With PBEsol on r2SCAN+rVV10 geometries, we obtain for a free-standing (001) film of 6 cation layers cut from polar orthorhombic (Pca21) HfO2 (polar axis c, 1×2 cell, with 2 × (OH⁻ added on the positive face and H⁺ added on the negative face), doped with 2 Lu for Hf and 1 O vacancy per 52 Å² cell, dopants in the outermost cation layer at the polarization's negative face) (remark: not checked against measurements) a solution energy (taking up bixbyite Lu2O3 and giving off monoclinic HfO2) of -0.247 eV per Lu.
With TASK, we obtain for V_O near the interface of orthorhombic Hf0.5Zr0.5O2 with its (100) face on amorphous SiO2 (4.4 Å into the amorphous SiO2 from interface 1, at a site bonded to 2 Si) (remark: one site in one model; a metastable level in HSE06; not converged with the cell's size; the same calculation in HSE06 missed its lab check) a CTL (+2/+1) relative to the o-Hf0.5Zr0.5O2 VBM of 3.69 eV.
With HISS, we obtain for an O vacancy in amorphous In-Ga-Zn oxide (In:Ga:Zn = 2:3:1) (174-atom sample no. 7) (remark: a learned potential made the glass; not checked against measurements; a lower path may be missing) an effective long-range hopping barrier with the deepest site as energy zero, charge +2 of 1.61 eV.
With RPBE + defect scattering theory, we obtain for a B(i) center in W (No. 229) (remark: spin-orbit coupling would change it) a residual resistivity per atomic percent in the dilute limit of 6.71 μΩ cm per at.%.
Calculations on Ge(Si)–F(i) in α-quartz SiO2 (charge 0, spin 1/2, about C1 symmetry, nucleus: F with 1 Ge at 1.82 Å and 1 O at 2.02 Å, part of the defect, 2.02 Å from the atom with the most spin) with r2SCAN on HSE06 geometries (remark: HSE06, which gave the structure, may spread the hole too far; in a test radical the isotropic part was over 25% off the all-electron value) yield an a_iso(¹⁹F) of 348 MHz and a ¹⁹F dipolar hyperfine coupling T (A∥ = A_iso + 2T) of 482 MHz.
Calculations on a Ga atom (bonded to 4 O; 3.74 Å from the defect) at interstitial H (charge +1; as a hydroxyl; nearest metals Zn at 2.5 Å, Ga at 2.5 Å, Zn at 2.5 Å, Ga at 2.7 Å and Zn at 3.0 Å) in a-InGaZnO4 at a low density of 5.53 g/cm³ with HSE06 on r2SCAN geometries (remark: such values missed their lab check; a learned potential made the glass) yield a C_Q(⁷¹Ga) of 22.3 MHz.
Calculations on gaseous IrCl3(NH2)⁺ (cation of: amidotrichloroiridium) with ωB97M-V//ωB97X-D3(BJ) yield a ground-state multiplicity of 1.
With G₀W₀@r2SCAN + r2SCAN+rVV10 relaxation energies, we obtain for interstitial Ni in 3R-MoS2 (R3m) (remark: a lower state may be missing; less sure for a partly filled d or f shell; not converged with the cell's size; not checked against measurements) an ε(+/0) − Ev of 0.12 eV.
Calculations on InGaZnO4 (R3m) containing 1.4×10²¹ cm⁻³ of W_In defects (11.1% of In sites) (crystal with Ga and Zn in separate layers, periodic array of neutral dopants, at the undoped r2SCAN lattice, site symmetry m, no spin-orbit coupling) with TASK on r2SCAN geometries (remark: the same calculation in HSE06 missed its lab check; dopant states pin the Fermi level, so the carrier count is an estimate) yield an electron optical mass parallel to c for the rigid-band host at equal carrier concentration of 0.335 m₀ and an optical effective mass normal to c of the undoped host at the same electron density in the rigid-band approximation of 0.333 m₀.
Calculations on Cu interstitial in a-Si2N2O (Fermi level at mid-gap) with HSE06 on r2SCAN geometries (remark: not checked against measurements; a learned potential made the glass; the guest binds to a flaw of the glass in some cells) yield a q of the most stable charge state of 1 e.
Calculations on gaseous NiMe⁻ (triplet, anion of: methylnickel) with PBE0-D3(BJ)//ωB97X-D3(BJ) (remark: the singlet is spin-contaminated, so the true gap is probably about twice this; a ground state's spin is unsure) yield a ΔE(triplet → singlet) excluding zero-point energy of 0.12 eV.
Calculations on gaseous YCp (name: (cyclopentadienyl)yttrium) with ωB97M-V//ωB97X-D3(BJ) (remark: a ground state's spin is unsure) yield an Y 5s weight in the hole orbital created by vertical ionization of 84 %, an Y 4d weight in the hole orbital created by vertical ionization of 8 %, a vacated-MO fraction outside the free atoms' occupied AO shells (vertical ionization) of 7 % and an RMS radius of the orbital vacated by vertical ionization of 2.2 angstrom.